DFT results

## La2IrGe, (100) film, about 11 Å thick (on the ordered crystal's own axes)
PBEsol results
lattice constant a: 4.163 Å
length of lattice vector b: 8.451 Å
mean nearest-neighbor separation: 2.806 Å
thickness t measured between outermost atomic centres: 9.305 Å

## monoclinic Sr₂SCl₂ (space group C2/m)
r2SCAN+D3(BJ) results
volume: 29.7 A^3/atom

## monoclinic HgZn₃Se₄ (space group Cm)
r2SCAN results
bulk modulus: 60 GPa

## cubic Laves phase Cr₂Ti, As-for-Cr substitution, 1 out of 16
optB86b-vdW results
remark: doubtful: it includes the strain energy of another functional's geometry
substitution energy E_sub: -1.05 eV

## hexagonal GaSc₄GeC₂ (space group P6̄m2), (112̄0) face, d_slab = 6.5 Å
r2SCAN+SOC results
work function Φ: 2.60 eV

## NbRuIr2 (space group P4/mmm), Ni substituting for Ir, 1 in 16
PBEsol results
density of states N(E) averaged over approximately E_F ± 0.4 eV: 0.688 states/eV per atom

## monoclinic Sn₃HgSbAs (space group P2₁/m), (010) face, d_slab = 6.1 Å
PBEsol results
work function Φ: 4.07 eV

## orthorhombic Ga₅P₂AsSb₂ (space group Imm2)
MACE-MPA-0 (machine-learned potential) results
Hill shear modulus: 32.20 GPa
aggregate Young's modulus Y (VRH): 82.02 GPa
polycrystalline Poisson's ratio ν (Hill average): 0.274
empirically estimated Vickers hardness: 4.862 GPa
longitudinal sound speed in the polycrystalline material: 4.594 km s⁻¹
v_t (polycrystal): 2.564 km s⁻¹

## monoclinic Nb₂GaAlO₈ (space group Cm)
r2SCAN results
remark: doubtful
CBM effective mass: 1.47 mₑ

## Li2CoCrO4 (space group P2/m), Ni substituting for Co, 1 in 8
HSEsol results
computed energy gap between occupied and unoccupied states: 2.139 eV
net spin magnetization integrated over the cell: 1 μ_B
largest atomic spin magnetic moment: 2.536 μ_B

## rhombohedral GaIn₃Se₄ (space group R3m), Br-for-Se substitution (site 3 of 4), 1 out of 16
r2SCAN+D3(BJ) results
remark: doubtful: the moment doesn't fit the electron count, so bands are partly filled on this k-mesh
net spin magnetization integrated over the cell: 0.556 μ_B
largest atomic spin magnetic moment: 0.056 μ_B

## LiBaP (space group P63/mmc), (11-20) surface, 9.0 Å film
WC results
EA: 2.09 eV